Calculated properties

AlSmSrO4 (I4mm, tetragonal), (001) surface
functional: r2SCAN meta-GGA
remark: may be polar
surface energy γ: 1.24 J m-2

Ac2GeO5 (Pnma, orthorhombic), (013) surface
functional: r2SCAN meta-GGA
surface energy γ: 0.99 J m-2

Sc2MgSe4 spinel, (100) surface
functional: r2SCAN+rVV10
surface energy γ: 0.66 J m-2

Sn7Mn5 (I4mm, tetragonal), (001) surface
functional: r2SCAN meta-GGA
surface energy γ: 0.71 J m-2

NbZrSi (Pnma, orthorhombic), (103) surface
functional: r2SCAN meta-GGA
surface energy γ: 2.36 J m-2

PtFe7N2 (Fm-3m, cubic), (110) surface
functional: r2SCAN meta-GGA
surface energy γ: 2.13 J m-2

Ca2O2Cl2 (C2/m, monoclinic), (001) surface
functional: r2SCAN meta-GGA
surface energy γ: 0.02 J m-2

Cd5OS4 (I-4, tetragonal), (130) surface
functional: r2SCAN meta-GGA
surface energy γ: 0.62 J m-2